{"formula": "HfS6Ti2", "sg": "R-3, No. 148", "xc": "r2SCAN, of the electrons alone, at long wavelengths", "refractive index": 3.341, "birefringence": 1.404}
{"formula": "K3VO4 (tripotassium orthovanadate)", "sg": "I-42m, No. 121", "xc": "r2SCAN, of the electrons alone, at long wavelengths", "refractive index": 1.575, "birefringence": 0.000}
{"formula": "monoclinic copper germanium sulphide", "sg": "Cc, No. 9", "xc": "r2SCAN, of the electrons alone, at long wavelengths", "refractive index": 3.390, "birefringence": 0.243}
{"formula": "CsF4In", "sg": "P4/mmm, No. 123", "xc": "r2SCAN, of the electrons alone, at long wavelengths", "refractive index": 1.472, "birefringence": 0.005}
{"formula": "Zr2VO5(PO4)", "sg": "C2/m", "xc": "r2SCAN, of the electrons alone, at long wavelengths", "refractive index": 1.950, "birefringence": 0.189}
{"formula": "F7Pb2Sc", "sg": "Immm, No. 71", "xc": "r2SCAN, of the electrons alone, at long wavelengths", "refractive index": 1.839, "birefringence": 0.027}
{"formula": "LiCaN", "sg": "Pnma", "xc": "r2SCAN, of the electrons alone, at long wavelengths", "refractive index": 2.298, "birefringence": 0.072}
{"formula": "K2MoO4", "sg": "C2/m", "xc": "r2SCAN, of the electrons alone, at long wavelengths", "refractive index": 1.612, "birefringence": 0.010}
{"formula": "Na2BiSbS4", "sg": "P2/m", "xc": "r2SCAN, of the electrons alone, at long wavelengths", "refractive index": 2.856, "birefringence": 0.849}
{"formula": "CsO2Sc", "sg": "R3m, No. 160", "xc": "r2SCAN, of the electrons alone, at long wavelengths", "refractive index": 2.054, "birefringence": 0.074}
{"formula": "CuLuS2", "sg": "P3m1, No. 156", "xc": "r2SCAN, of the electrons alone, at long wavelengths", "refractive index": 2.771, "birefringence": 0.047}
{"formula": "SrZrO3", "sg": "P4mm", "xc": "r2SCAN, of the electrons alone, at long wavelengths", "refractive index": 2.040, "birefringence": 0.011}